DFT results

Task: estimate the r²SCAN result for B substituting for C (site 1 of 3) in ZrTa5C6 [#164] (on 1 of 24 sublattice sites).
Answer: lattice constant a 3.184 Å, lattice constant c 15.62 Å, mean distance from the doped site to its 6 nearest neighbours 2.252 Å and change in volume per atom 0.343 %

Q: What does r²SCAN give for F substituting for O (site 2 of 3) in BaSrHf2O6 [#44] (dopant: F, 4.17%)?
A: The lattice constant a is 5.857 Å, the lattice constant b is 8.290 Å, the lattice constant c is 5.858 Å, the mean distance from the doped site to its 2 nearest neighbours is 2.211 Å and the change in volume per atom is 0.512 %.

Q: What does GGA-PBEsol give for P substituting for O (next to 2 Cd and 4 Mg) in Mg2CdO3 [#12] (dopant: P, 5.56%)?
A: The lattice constant a is 13.87 Å, the lattice constant b is 3.147 Å, the lattice constant c is 6.344 Å, the mean distance from the doped site to its 6 nearest neighbours is 2.421 Å and the change in volume per atom is 4.992 %.

Q: What does GGA-PBEsol give for Sb4SeTe5 [#12]?
A: The lattice constant a is 19.95 Å, the lattice constant b is 4.227 Å, the lattice constant c is 7.315 Å, the density is 6.529 g/cm³, the mean distance to the nearest neighbour is 3.001 Å and the β of the conventional cell is 96.96 °.

Q: What does GGA-PBEsol give for Sn substituting for Sb in Ga4Sb3P [#215] (dopant: Sn, 16.7%)?
A: The lattice constant a is 5.940 Å, the mean distance from the doped site to its 4 nearest neighbours is 2.599 Å and the change in volume per atom is -0.106 %.

Task: estimate the GGA-PBEsol result for a thin (110)-oriented layer of CdSe (~8 Å thick).
Answer: lattice constant a 3.985 Å, lattice constant b 5.636 Å, mean distance to the nearest neighbour 2.650 Å and height between the outermost atoms 6.193 Å

Q: What does r²SCAN give for P substituting for S in Pd4S [#114] (on 1 of 8 sublattice sites)?
A: The lattice constant a is 5.147 Å, the lattice constant c is 5.613 Å, the mean distance from the doped site to its 8 nearest neighbours is 2.381 Å and the change in volume per atom is -0.147 %.

Task: estimate the r²SCAN result for Cu substituting for Li in Li3NbS4 [#215] (on 1 of 12 sublattice sites).
Answer: lattice constant a 6.005 Å and mean distance from the doped site to its 4 nearest neighbours 2.351 Å

Q: What does GGA-PBE give for Si substituting for Ga in GaP [P3m1] (under +0.75% of biaxial strain in the (0001) plane, 1 in 18)?
A: The lattice constant a is 3.909 Å, the lattice constant c is 6.323 Å, the mean distance from the doped site to its 4 nearest neighbours is 2.305 Å and the change in volume per atom is -0.800 %.

Q: What does r²SCAN give for Li substituting for Ag in L11 PtAg [R-3m] (25% Li)?
A: The lattice constant a is 2.778 Å, the lattice constant c is 13.96 Å, the mean distance from the doped site to its 12 nearest neighbours is 2.802 Å and the change in volume per atom is -3.129 %.

Q: What does GGA-PBEsol give for VWO5 [#6]?
A: The lattice constant a is 3.751 Å, the lattice constant b is 3.722 Å, the lattice constant c is 6.507 Å, the density is 6.010 g/cm³, the mean distance to the nearest neighbour is 1.868 Å and the mean distance from V to its 6 nearest neighbours is 1.934 Å.

Task: estimate the r²SCAN result for Zr substituting for Nb (next to 4 C and 1 N) in Nb2Cr2CN [#99] (on 1 of 8 sublattice sites).
Answer: lattice constant a 3.069 Å, lattice constant c 7.281 Å, mean distance from the doped site to its 5 nearest neighbours 2.222 Å and change in volume per atom 1.270 %

Task: estimate the r²SCAN result for S substituting for N in Ga4PN3 [#215] (on 1 of 12 sublattice sites).
Answer: lattice constant a 4.804 Å, mean distance from the doped site to its 4 nearest neighbours 2.366 Å and change in volume per atom 3.735 %

Task: estimate the PBE+D3(BJ) result for Re substituting for Mo in WMoS4 [#187] (on 1 of 4 sublattice sites).
Answer: lattice constant a 3.149 Å, lattice constant c 12.06 Å, mean distance from the doped site to its 6 nearest neighbours 2.389 Å and change in volume per atom -0.477 %

Task: estimate the GGA-PBE result for Nb substituting for Hf in rock-salt HfN [Fm-3m] (1 in 27).
Answer: lattice constant a 4.544 Å, mean distance from the doped site to its 6 nearest neighbours 2.307 Å and change in volume per atom -0.236 %

Task: estimate the r²SCAN result for Ti4CN3 [#166].
Answer: lattice constant a 3.013 Å and lattice constant c 29.56 Å